Computed values

Compound & Symmetry & Method & Remark & Result & experimental value \\
\hline
Sn3Al3Pd8Hf6 & P-4m2 & the RPA on formation and cohesion (on r2SCAN's orbitals) & from white Sn & formation energy from exact exchange plus RPA correlation (EXX+RPA) -0.77 eV atom⁻¹ & - \\
Pb4PtIr3O13 & R3m & the RPA on formation and cohesion (on r2SCAN's orbitals) & - & formation energy from exact exchange plus RPA correlation (EXX+RPA) -0.98 eV atom⁻¹; E_coh (RPA) 4.37 eV atom⁻¹ & - \\
La2N3H3 & Pnma & the RPA on formation and cohesion (on r2SCAN's orbitals) & - & formation energy from exact exchange plus RPA correlation (EXX+RPA) -0.84 eV atom⁻¹ & - \\
P2O5 & P41212 & the RPA on formation and cohesion (on r2SCAN's orbitals) & - & formation energy from exact exchange plus RPA correlation (EXX+RPA) -2.05 eV atom⁻¹; E_coh (RPA) 4.76 eV atom⁻¹ & P2O5 (phase not stated): formation enthalpy = -1506 kJ/mol (298 K, crystalline); P4O10 (amorphous): cohesive energy = 1626.8 kcal/mol (atomization enthalpy at 298 K, thermochemical enthalpies) \\